BeZn5S6 (P3m1, trigonal)
functional: DFT (r2SCAN)
lowest optical phonon at the zone centre (negative if imaginary): 45.53 cm⁻¹

InVO4 (Cmcm, orthorhombic), strained +0.75% in shear between [010] and [001]
functional: DFT (r2SCAN)
lowest optical phonon at the zone centre (negative if imaginary): 107.6 cm⁻¹

HfNbMo3 (R3m, rhombohedral)
functional: hybrid DFT (HSE06)
lowest optical phonon at the zone centre (negative if imaginary): 156.8 cm⁻¹

ZrNiSi (P6_3mc, hexagonal)
functional: PET-OMat-S (machine-learned potential)
lowest optical phonon at the zone centre (negative if imaginary): 146.0 cm⁻¹

MgSnF6 (Fm-3m, cubic), under 16 GPa
functional: DFT (r2SCAN)
lowest optical phonon at the zone centre (negative if imaginary): -152.8 cm⁻¹
mean electronic relative permittivity: 1.910
long-wavelength refractive index (mean over directions): 1.382
birefringence (extraordinary less ordinary index): 0.000

YSi2TaS8 (I-4m2, tetragonal)
functional: DFT (r2SCAN)
lowest optical phonon at the zone centre (negative if imaginary): -65.56 cm⁻¹
mean electronic relative permittivity: 8.295
long-wavelength refractive index (mean over directions): 2.880

YNiCu (P-6m2, hexagonal)
functional: HISS
lowest optical phonon at the zone centre (negative if imaginary): 113.1 cm⁻¹

ordered MgPbS0.5Se1.5 (P3m1, trigonal), same cell size and shape as Mg2Cd2SSe3
functional: hybrid DFT (HSE06)
lowest optical phonon at the zone centre (negative if imaginary): -36.91 cm⁻¹

Cu4As (I4/m, tetragonal), uniaxial [110] strain of +2.4%
functional: DFT (PBEsol)
lowest optical phonon at the zone centre (negative if imaginary): 115.1 cm⁻¹

InTe (Fm-3m, cubic), uniaxial strain ∥ [111]: -3%, transverse dimensions constant
functional: DFT (PBEsol)
lowest optical phonon at the zone centre (negative if imaginary): 97.80 cm⁻¹

In6PSb5 (C222, orthorhombic), under 1 GPa
functional: DFT (PBEsol)
lowest optical phonon at the zone centre (negative if imaginary): 34.50 cm⁻¹

VGaO3 (R-3, rhombohedral)
functional: hybrid DFT (HSE06)
lowest optical phonon at the zone centre (negative if imaginary): 172.6 cm⁻¹